According to r2SCAN+rVV10, monoclinic Cu1 K1 S3 Tl4 in #8 has a volume of 28.8 Å³/atom. According to r2SCAN+U, rhombohedral lutetium nickelate in #146 has a density of 8.87 g/cm³ and an energy above competing phases of 67 meV/atom. At the GGA-PBE level, Y2CoGe2 in C2/m shows a magnetic moment of 0.00 μB/atom. At the r²SCAN level, tetragonal Cu1 K1 O1 in #141 shows a magnetic moment of 0.00 μB/atom. At the r²SCAN level, hexagonal B1 Re3 Si2 Ti3 in #189 (spin polarization neglected) shows a volume of 13.4 Å³/atom. According to optB86b-vdW, Ge5Sb2Te5 in P3m1 has a computed least direct gap of 0.41 eV. According to r2SCAN+rVV10, Cs4BaBr6 in R-3c has a formation energy of -2.15 eV/atom. According to r²SCAN, tetragonal K1 O4 Os1 Rb2 in #139 has a largest atomic moment of 0.33 μB, a magnetisation of 0.00 T and a lead of parallel spins over the best other order of -1 meV per magnetic atom. At the r²SCAN level, hexagonal Al1 B6 Ta1 Zr1 in #187 shows a formation energy of -0.57 eV/atom. At the r²SCAN level, Ta2MoRe in Fm-3m shows a formation energy of -0.39 eV/atom. According to r²SCAN, cubic Mn2 V1 Zn1 in #225 has a shear modulus of 56 GPa and a Young's modulus of 141 GPa. According to GGA-PBE, MnFeIr4 in P4/mmm has a largest atomic moment of 2.73 μB, a magnetisation of 0.00 T, a size of the spin polarisation at Fermi level of 0.0 % and a lead of parallel spins over the best other order of -217 meV per magnetic atom.